r2SCAN run on a regular As-As bond with added H and OH near the interface of Al2O3 on As-terminated In0.5Ga0.5As(001), 1.2 Å into the In0.5Ga0.5As from interface 1, the upper As-terminated (001) face of In0.5Ga0.5As against Al2O3 (remark: one site in one model; shallow levels aren't counted; a lower structure may be missing; includes a wider rearrangement of the stack) finished: thermodynamically stable charge state for all Fermi levels in the In0.5Ga0.5As gap = 0.00 e
HSE06 run on an As vacancy near the interface of pseudomorphic In0.5Ga0.5As on InP(001), 3.7 Å into the In0.5Ga0.5As from interface 1, at a site bonded to 2 Ga + 2 In (remark: one site in one model; shallow levels aren't counted) finished: thermodynamically stable charge state for all Fermi levels in the In0.5Ga0.5As gap = 1 e